r2SCAN+rVV10 gives Rb3AuSe2 in R-3c a mean net atomic charge of Rb from Bader analysis of 0.79 e, a mean net atomic charge of Au from Bader analysis of -0.30 e and a mean net atomic charge of Se from Bader analysis of -1.03 e. r2SCAN predicts that cubic NpFe4P12 in Im-3, cubic has a mean net atomic charge of Np from Bader analysis of 1.66 e, a mean net atomic charge of Fe from Bader analysis of 0.26 e and a mean net atomic charge of P from Bader analysis of -0.22 e. r2SCAN predicts that monoclinic Sr3PtAu3 in C2/m, monoclinic has a mean net atomic charge of Sr from Bader analysis of 1.41 e, a mean net atomic charge of Pt from Bader analysis of -1.05 e and a mean net atomic charge of Au from Bader analysis of -1.06 e. r2SCAN+rVV10 gives CsNaInI3 in P21/m a mean net atomic charge of Cs from Bader analysis of 0.83 e, a mean net atomic charge of Na from Bader analysis of 0.86 e, a mean net atomic charge of In from Bader analysis of 0.58 e and a mean net atomic charge of I from Bader analysis of -0.76 e. r2SCAN predicts that orthorhombic HfCo5B2 in Immm, orthorhombic has a mean net atomic charge of Hf from Bader analysis of 1.78 e, a mean net atomic charge of Co from Bader analysis of -0.08 e and a mean net atomic charge of B from Bader analysis of -0.69 e. r2SCAN predicts that Y4Ga2Ge5 in P2/m has a mean net atomic charge of Y from Bader analysis of 1.62 e, a mean net atomic charge of Ga from Bader analysis of -0.77 e and a mean net atomic charge of Ge from Bader analysis of -0.99 e. r2SCAN+rVV10 predicts that monoclinic In5Bi2 in C2/m, monoclinic has a mean net atomic charge of In from Bader analysis of 0.11 e and a mean net atomic charge of Bi from Bader analysis of -0.28 e. r2SCAN predicts that Mn2SiB2 in Cmmm has a mean net atomic charge of Mn from Bader analysis of 0.62 e, a mean net atomic charge of Si from Bader analysis of 0.46 e and a mean net atomic charge of B from Bader analysis of -0.85 e.